First-principles data

1. Co + Ag system (two neutral atoms in free space), lowest electronic state identified: scalar-relativistic r2SCAN E_HOMO at R = 1.3 Å -3.76 eV, E_HOMO at R = 1.4 Å -3.64 eV, E_HOMO at R = 1.5 Å -3.62 eV, E_HOMO at R = 1.6 Å -3.45 eV, E_HOMO at R = 1.8 Å -3.58 eV, E_HOMO at R = 2 Å -3.66 eV
2. an isolated pair of neutral Sn and Pb atoms, lowest electronic state found: scalar-relativistic r2SCAN E_HOMO at R = 0.9 Å -1.74 eV, E_HOMO at R = 1 Å -3.21 eV, E_HOMO at R = 1.1 Å -5.90 eV, E_HOMO at R = 1.2 Å -7.03 eV, E_HOMO at R = 1.3 Å -6.57 eV, E_HOMO at R = 1.4 Å -6.26 eV
3. B + Te system (two neutral atoms in free space), lowest electronic state identified: scalar-relativistic r2SCAN E_HOMO at R = 0.15 Å -2.22 eV, E_HOMO at R = 0.2 Å -1.33 eV, E_HOMO at R = 0.25 Å -2.16 eV, E_HOMO at R = 0.3 Å -2.07 eV, E_HOMO at R = 0.35 Å -1.33 eV, E_HOMO at R = 0.4 Å -2.53 eV
4. C + Sn system (two neutral atoms in free space), lowest electronic state identified: scalar-relativistic r2SCAN E_HOMO at R = 0.15 Å -7.92 eV, E_HOMO at R = 0.2 Å -7.79 eV, E_HOMO at R = 0.25 Å -7.84 eV, E_HOMO at R = 0.3 Å -7.33 eV, E_HOMO at R = 0.35 Å -7.12 eV, E_HOMO at R = 0.4 Å -7.29 eV
5. He + La system (two neutral atoms in free space), lowest electronic state identified: scalar-relativistic r2SCAN E_HOMO at R = 0.8 Å -3.16 eV, E_HOMO at R = 0.9 Å -3.24 eV, E_HOMO at R = 1 Å -3.25 eV, E_HOMO at R = 1.1 Å -3.23 eV, E_HOMO at R = 1.2 Å -3.19 eV, E_HOMO at R = 1.3 Å -3.14 eV
6. an isolated pair of neutral Li and Au atoms, lowest electronic state found: scalar-relativistic r2SCAN E_HOMO at R = 0.125 Å -3.97 eV, E_HOMO at R = 0.15 Å -3.92 eV, E_HOMO at R = 0.2 Å -3.87 eV, E_HOMO at R = 0.25 Å -3.83 eV, E_HOMO at R = 0.3 Å -3.74 eV, E_HOMO at R = 0.35 Å -3.71 eV
7. P + Br system (two neutral atoms in free space), lowest electronic state identified: scalar-relativistic r2SCAN E_HOMO at R = 1.8 Å -5.05 eV, E_HOMO at R = 2 Å -5.58 eV
8. Rb + Lu system (two neutral atoms in free space), lowest electronic state identified: scalar-relativistic r2SCAN E_HOMO at R = 1.4 Å -2.75 eV, E_HOMO at R = 1.5 Å -2.48 eV, E_HOMO at R = 1.6 Å -2.57 eV, E_HOMO at R = 1.8 Å -2.42 eV, E_HOMO at R = 2 Å -2.20 eV, E_HOMO at R = 2.2 Å -2.26 eV